Computed values

## orthorhombic ordered KMg0.5Zn0.5P (Ibam, no. 72)
r²SCAN results
hole mass (along c): 0.47 m_e
hole mass (along a): 0.51 m_e
hole mass (along b): 15 m_e